[r2SCAN with HSE06's shift] amorphous Al2O3–La2O3–TiO2 (50 mol% Al2O3, 19.5 mol% La2O3, 30.5 mol% TiO2) (remark: a learned potential made the glass): calculated Tauc gap = 4.760 eV, refractive index at 633 nm = 1.892
[HSE06 hybrid DFT] amorphous O66.67Ge33.33, H_O, mean over sites (remark: this method missed its lab check; a learned potential made the glass; only 1 of 6 sites gave a value): vertical level above valence band (charge +1 to 0) = 4.53 eV, vertical level below conduction band (charge +1 to 0) = 0.78 eV
[r2SCAN+rVV10] amorphous Ge50Te30Sb10Sn10 (remark: a learned potential made the glass; this method failed its lab check; its conductivities tend to be low): Allen-Feldman thermal conductivity (100 K) = 0.179 W/(m K), Allen-Feldman thermal conductivity (150 K) = 0.189 W/(m K), Allen-Feldman thermal conductivity (200 K) = 0.194 W/(m K), Allen-Feldman thermal conductivity (250 K) = 0.196 W/(m K), Allen-Feldman thermal conductivity (400 K) = 0.198 W/(m K), Allen-Feldman thermal conductivity (500 K) = 0.199 W/(m K)
[r2SCAN+rVV10] amorphous In2O3–Al2O3–Ga2O3–SiO2 (50 mol% In2O3, 28.3 mol% Al2O3, 10.4 mol% Ga2O3, 11.3 mol% SiO2) (remark: a learned potential made the glass; this method failed its lab check; its conductivities tend to be low): Allen-Feldman thermal conductivity (100 K) = 0.414 W/(m K), Allen-Feldman thermal conductivity (150 K) = 0.558 W/(m K), Allen-Feldman thermal conductivity (200 K) = 0.660 W/(m K), Allen-Feldman thermal conductivity (250 K) = 0.732 W/(m K), Allen-Feldman thermal conductivity (400 K) = 0.848 W/(m K), Allen-Feldman thermal conductivity (500 K) = 0.884 W/(m K)
[r2SCAN+rVV10] amorphous Al2O3–La2O3–Y2O3 (64 mol% Al2O3, 18 mol% La2O3, 18 mol% Y2O3) (remark: a learned potential made the glass; this method failed its lab check; its conductivities tend to be low): Allen-Feldman thermal conductivity (100 K) = 0.419 W/(m K), Allen-Feldman thermal conductivity (150 K) = 0.608 W/(m K), Allen-Feldman thermal conductivity (200 K) = 0.748 W/(m K), Allen-Feldman thermal conductivity (250 K) = 0.850 W/(m K), Allen-Feldman thermal conductivity (400 K) = 1.02 W/(m K), Allen-Feldman thermal conductivity (500 K) = 1.07 W/(m K)
[r2SCAN+rVV10] amorphous In14Ag9As5Se72 (remark: a learned potential made the glass; this method failed its lab check; its conductivities tend to be low): Allen-Feldman thermal conductivity (100 K) = 0.154 W/(m K), Allen-Feldman thermal conductivity (150 K) = 0.161 W/(m K), Allen-Feldman thermal conductivity (200 K) = 0.165 W/(m K), Allen-Feldman thermal conductivity (250 K) = 0.166 W/(m K), Allen-Feldman thermal conductivity (400 K) = 0.168 W/(m K), Allen-Feldman thermal conductivity (500 K) = 0.168 W/(m K)
[r2SCAN+rVV10] amorphous P11Se62S27 (at.%) (remark: a learned potential made the glass): harmonic heat capacity (500 K) = 0.395 J/(g K), harmonic heat capacity (600 K) = 0.399 J/(g K)
[r2SCAN meta-GGA] amorphous Fe67Nb7Ti7B19 (at.%) (remark: a learned potential made the glass): harmonic heat capacity (500 K) = 0.478 J/(g K), harmonic heat capacity (600 K) = 0.486 J/(g K)